{"formula": "trigonal SrGeRuO6", "sg": "P-31c", "xc": "DFT-r2SCAN", "shortest Ge–O distance [Å]": 1.89, "shortest Ru–O distance [Å]": 1.91, "shortest Sr–O distance [Å]": 2.54}
{"formula": "NaNbSeS", "sg": "P63mc", "xc": "DFT-HSE06", "calculated min. direct gap [eV]": 1.65, "calculated Eg (with SOC) [eV]": 1.02}
{"formula": "V3Mn4Fe", "sg": "P4/mmm", "xc": "DFT-r2SCAN", "remark": "metallic, and in good metals electrons carry most of the heat", "bulk-to-shear modulus ratio": 1.27, "vl [km s⁻¹]": 5.27, "transverse wave speed cT [km s⁻¹]": 3.27, "mean sound velocity vm [km s⁻¹]": 3.60, "Debye temp. [K]": 455, "theoretical minimum κL [W m-1 K-1]": 1.2}
{"formula": "tetragonal Ag4Cu", "sg": "I4/mmm", "xc": "DFT-r2SCAN", "volume-specific absorption cross-section σ_abs/V of a small sphere in H₂O (400–700 nm) [μm²/μm³]": 40, "volume-specific absorption cross-section σ_abs/V of a small sphere in H₂O (700–1350 nm) [μm²/μm³]": 0.47}